Computed values

According to DFT-PBEsol, HfO8TiZr2 (space group #82) (-1% [110] uniaxial strain) has an elastic strain energy of -0.130 meV/atom and a stress along the uniaxial loading direction (positive for tension) of 0.280 GPa. According to PET-OMAD-S (machine-learned potential), MoTa3 (space group #123) (under biaxial strain of -2.25% in the (001) plane, other dimensions fixed) (remark: without LO-TO splitting) has a highest-frequency Γ mode without LO–TO splitting of 226 cm-1. Measurements on Ba (Im-3m) find a shear modulus of 5 GPa, a Young's modulus of 12.8 GPa (bcc, 300 K, annealed), a C11 of 12.6 GPa (single crystal), a C12 of 8 GPa (single crystal) and a C44 of 9.5 GPa (single crystal). According to DFT (LDA), barium-I has an average DOS within approximately ±0.4 eV of the Fermi level of 1.142 states/eV per atom, a GH of 11.48 GPa, a VRH-averaged elastic modulus E of 26.20 GPa, an elastic constant C11 of 22.13 GPa, an elastic constant C12 of 7.20 GPa and an elastic constant C44 of 15.32 GPa. According to PET-OMat-S (machine-learned potential), ZrNbN2 (space group P-3m1) has a formation energy of -1.15 eV atom⁻¹. According to DFT-PBE, BeCaS4 (space group #14) (remark: doubtful) has a direction-averaged hole mass mh (harmonic mean) of 0.469 m₀. According to rev-vdW-DF2, N3TiVZr (space group #156) has an average DOS within approximately ±0.4 eV of the Fermi level of 0.548 states/eV per atom. At the rev-vdW-DF2 level, Al4C2Ge (space group R3m) shows a unit-cell parameter a of 3.224 Å, a lattice parameter c of 33.90 Å, a density ρ of 3.341 g/cm3 and an average distance from each atom to its closest neighbor of 2.135 Å. At the SevenNet-l3i5 (machine-learned potential) level, WC-type VN (space group P-6m2) (+1% uniaxial strain along [1-100]) shows a lowest zone-center optical phonon frequency (negative if imaginary) of 449.9 cm-1. At the PET-OMAD-S (machine-learned potential) level, KLaO6Zr2 (space group #123) (at a pressure of 5 GPa) shows a V/N of 13.7 Å³ per atom. According to DFT-PBE, Nb2TaTi (space group #47) (cell parameters taken from TiTaW2) has a calculated bandgap of 0.00 eV. According to DFT (LDA), NbReS2Te2 (space group #187) has an average DOS within approximately ±0.2 eV of the Fermi level of 1.010 states/eV per atom. At the DFT-r2SCAN level, Cd2S3Te3Zn4 (space group #8) ((001)-plane biaxial strain: +2%) shows a unit-cell parameter a of 14.12 Å, a b lattice parameter of 4.264 Å, a lattice parameter c of 11.57 Å, a density ρ of 5.099 g/cm3, an average distance from each atom to its closest neighbor of 2.472 Å and a minimum first-shell distance around Te of 2.608 Å. According to DFT-PBE, Ni2ZnGe (space group Fm-3m) (at 1.5 GPa) has a lowest zone-center optical phonon frequency (negative if imaginary) of 139.4 cm-1. According to DFT-r2SCAN, HfS8Ti2Zr (space group #35) (remark: doubtful) has a me* of 0.32 m₀. At the DFT-PBEsol level, ordered W0.8Mo0.2N (space group #187) (-1% [0001] uniaxial strain) shows an average DOS within approximately ±0.2 eV of the Fermi level of 0.523 states/eV per atom, an elastic strain energy of 1.622 meV/atom and a stress along the uniaxial loading direction (positive for tension) of -5.425 GPa. At the DFT-PBE level, β-quartz germanium dioxide (remark: doubtful: it includes the strain energy of another functional's geometry) shows a relative total energy (P41212 phase taken as zero) of 55.91 meV/atom. At the bond-order (force field) level, zinc blende gallium arsenide (space group #216) (+1% [110] uniaxial strain) shows an elastic strain energy of 0.757 meV/atom and a stress along the uniaxial loading direction (positive for tension) of 1.068 GPa. At the DFT (LDA) level, a two-dimensional (2D) nanosheet of PtS4Zr shows a VBM depth below vacuum of 6.20 eV. According to HSE06@PBE, Al3O6Y (space group #146) has a calculated bandgap of 6.90 eV. At the PBE+D3(BJ) level, MoS3SeV (space group #156) (under biaxial strain of -3.6% in the (0001) plane, other dimensions fixed) shows an average distance from each atom to its closest neighbor of 2.365 Å, a minimum first-shell distance around Mo of 2.368 Å and a distance from Mo to its farthest first-shell neighbor of 2.502 Å. According to GFN1-xTB (tight binding), lead selenide (PbSe) (space group #63) (uniaxial ε_[100] = +2.4%, ε⊥ = 0) (remark: doubtful: it relaxed to a cell whose proportions differ from the given one's by over 8%) has an elastic strain energy of 5.284 meV/atom and a stress along the uniaxial loading direction (positive for tension) of 2.697 GPa. According to DFT-PBEsol, Co2GeSiTi2 (space group #174) (uniaxial ε_[0001] = +3%, ε⊥ = 0) has an average DOS within approximately ±0.4 eV of the Fermi level of 0.761 states/eV per atom, an elastic strain energy of 9.894 meV/atom and a stress along the uniaxial loading direction (positive for tension) of 8.284 GPa. At the DFT-PBEsol level, AgBaF3 (space group #221) shows a density ρ of 5.548 g/cm3, an average distance from each atom to its closest neighbor of 2.430 Å, a unit-cell parameter a of 4.489 Å and an average of the 6 shortest interatomic distances from the Ag site of 2.244 Å. At the DFT-PBE level, BaMgO6SrTe (space group #216) shows a V/N of 13.4 Å³ per atom. According to TPSS, IrHf2NbO8 (space group Cmm2) has a calculated bandgap of 0.61 eV. At the DFT-PBEsol level, Cu6GaPb (space group #25) shows a unit-cell parameter a of 4.212 Å, a b lattice parameter of 5.593 Å, a lattice parameter c of 4.611 Å, a density ρ of 10.06 g/cm3, an average distance from each atom to its closest neighbor of 2.555 Å and a minimum first-shell distance around Ga of 2.586 Å. At the GW (G0W0 from PBE) level, In2SeS (space group R3m) shows a calculated minimum direct energy gap of 1.173 eV. At the PET-OMat-S (machine-learned potential) level, C2CrTa (space group #123) shows an elastic constant C44 of 122.1 GPa. According to DFT-PBEsol, Cd2MgS4Zn (space group #156) has a calculated minimum direct energy gap of 1.581 eV. According to SevenNet-l3i5 (machine-learned potential), InO6Pb2Sr (space group #225) has a lowest zone-center optical phonon frequency (negative if imaginary) of -210.4 cm-1. According to SevenNet-l3i5 (machine-learned potential), Cu2HIO (space group #62) (remark: doubtful: it relaxed to a cell whose proportions differ from the given one's by over 8%) has a V/N of 18.0 Å³ per atom. According to revPBE, Hf2Si4TiZr (space group #6) (remark: doubtful: it includes the strain energy of another functional's geometry) has a formation energy of -0.81 eV atom⁻¹.